Task: estimate the r2SCAN+rVV10 result for a gain peak (mostly the bend of OH bonded to Hf and Si) in the infrared difference spectrum (after less before, reacting groups only, field normal to the surface, 20 cm-1 line width) of the step O-Hf(C5H5)(OH)2* + H2O → O-Hf(OH)3* + CpH (earlier: HfCp(NMe2)3 binds at O-H and loses NMe2 as HNMe2, then H2O replaces the grafted group's NMe2 with OH, releasing HNMe2 (twice)) on SiO2(101) (α-cristobalite, 4.9 single silanols/nm²) (1.6 nm² cell) (remark: not checked against measurements; the product may have lower forms).
Answer: increase in infrared intensity per cell (equivalent single line of the same height) 250 km/mol